Simulation summary

## NbPd9Ag2 (P4/mmm), Li substituting for Ag, 1 in 4
r2SCAN+D3(BJ)-ATM results
density of states within about 0.4 eV of the Fermi energy: 0.750 states/eV per atom

## VPd6Sb (P4/mmm, No. 123)
HSEsol results
density of states within about 0.4 eV of the Fermi energy: 0.346 states/eV per atom
spin polarisation of the electronic states near the Fermi level: 27.03 %
largest on-site spin moment: 1.963 μ_B

## Fr2HgF6 (Fm-3m, No. 225)
r2SCAN meta-GGA results
remark: doubtful: the average over energy may be far from the value at the Fermi level itself, and can even change the other way
density of states within about 0.4 eV of the Fermi energy: 0.616 states/eV per atom

## CaMgZn2Al2 (P-3m1), neutral Ca-on-Mg antisite, 36-atom cell
r2SCAN meta-GGA results
density of states within about 0.4 eV of the Fermi energy: 0.355 states/eV per atom

## WCo (P63/mmc)
r2SCAN meta-GGA results
density of states within about 0.4 eV of the Fermi energy: 0.840 states/eV per atom

## CdSn7O8 (Pmm2, No. 25)
vdW-DF-C09 results
density of states within about 0.4 eV of the Fermi energy: 0.113 states/eV per atom

## AgSn4Sb5 (I4/mmm, No. 139), substitutional germanium on the tin site (GeSn) (site 2 of 2), 1 in every 20 substituted
SG4 results
remark: doubtful: the cells may differ in a second way, such as a distortion that only some of them made, so their differences needn't come from the stated change
density of states within about 0.4 eV of the Fermi energy: 0.495 states/eV per atom

## Ti3C2As (P63/mmc), B substituting for C, 1 in 16
r2SCAN+D3(BJ) results
density of states within about 0.4 eV of the Fermi energy: 0.416 states/eV per atom

## Sc2CoAl4Ge2 (I4/mmm, No. 139)
DFT (PBEsol) results
density of states within about 0.4 eV of the Fermi energy: 0.310 states/eV per atom

## Ti2Pt9In (P4/mmm, No. 123)
r2SCAN+rVV10 results
density of states within about 0.4 eV of the Fermi energy: 0.394 states/eV per atom

## L12 TiAl3 (Pm-3m, No. 221)
DFT (PBEsol) results
density of states within about 0.4 eV of the Fermi energy: 0.565 states/eV per atom

## Au5Sn (R32, No. 155)
HSE06 hybrid DFT results
density of states within about 0.4 eV of the Fermi energy: 0.237 states/eV per atom

## Pd6SnSb2 (P-62m, No. 189), neutral antimony-on-palladium antisite (SbPd) (12-fold site), supercell size: 27 atoms
v2-sregTM results
density of states within about 0.4 eV of the Fermi energy: 0.394 states/eV per atom

## Ca2CuO3 (Immm, No. 71), substitutional yttrium on the calcium site (YCa), dopant: Y, 10%
HSEsol results
density of states within about 0.4 eV of the Fermi energy: 0.119 states/eV per atom

## Mg8LaZn4 (C2/m), Al substituting for Mg (12-fold site), 1 in 16
MS0 results
density of states within about 0.4 eV of the Fermi energy: 0.350 states/eV per atom

## Sc3RuAl3Sn2 (P-62m), W substituting for Sc, 1 in 9
DFT (PBEsol) results
density of states within about 0.4 eV of the Fermi energy: 0.366 states/eV per atom